- tetragonal Sc4AgAl3 (P4/mmm, no. 123): r2SCAN interband ε2 (0.5 eV) 39, interband ε2 (0.75 eV) 34, interband ε2 (1 eV) 33, interband ε2 (1.25 eV) 24, interband ε2 (1.5 eV) 29, interband ε2 (2 eV) 22
- Ba2RhPt3Bi4 (P-4m2): r2SCAN+rVV10 interband ε2 (3 eV) 9.3, interband ε2 (5 eV) 9.2
- tetragonal SrZnSn3 (I4mm, no. 107): r2SCAN interband ε2 (3 eV) 19, interband ε2 (5 eV) 4.3
- Ca2Au3AlGe4 (P-4m2): r2SCAN interband ε2 (3 eV) 19, interband ε2 (5 eV) 6.6
- cubic AgPd5Se8 (F-43m, no. 216): r2SCAN interband ε2 (0.5 eV) 23, interband ε2 (0.75 eV) 26, interband ε2 (1 eV) 36, interband ε2 (1.25 eV) 27, interband ε2 (1.5 eV) 27, interband ε2 (2 eV) 18
- rhombohedral Y8CP3Se3 (R-3m, no. 166): r2SCAN interband ε2 (0.5 eV) 29, interband ε2 (0.75 eV) 9.0, interband ε2 (1 eV) 4.0, interband ε2 (1.25 eV) 5.0, interband ε2 (1.5 eV) 4.8, interband ε2 (2 eV) 3.4
- tetragonal ScNiPdAu (I-4m2, no. 119): r2SCAN interband ε2 (3 eV) 15, interband ε2 (5 eV) 7.0
- Hf3Ru4Ga (Pmmm): r2SCAN interband ε2 (3 eV) 20, interband ε2 (5 eV) 15
- tetragonal Sc2TaRu5Si2 (P4/mbm, no. 127): r2SCAN interband ε2 (0.5 eV) 15, interband ε2 (0.75 eV) 11, interband ε2 (1 eV) 13, interband ε2 (1.25 eV) 17, interband ε2 (1.5 eV) 19, interband ε2 (2 eV) 19
- orthorhombic CuSc6S4 (Cmcm, no. 63): r2SCAN interband ε2 (0.5 eV) 62, interband ε2 (0.75 eV) 35, interband ε2 (1 eV) 27, interband ε2 (1.25 eV) 27, interband ε2 (1.5 eV) 19, interband ε2 (2 eV) 9.4
- tetragonal CuAu5Si (P4/mmm, no. 123): r2SCAN interband ε2 (0.5 eV) 98, interband ε2 (0.75 eV) 42, interband ε2 (1 eV) 26, interband ε2 (1.25 eV) 20, interband ε2 (1.5 eV) 20, interband ε2 (2 eV) 9.5
- BaAcAg4 (P6/mmm): r2SCAN interband ε2 (3 eV) 5.2, interband ε2 (5 eV) 3.6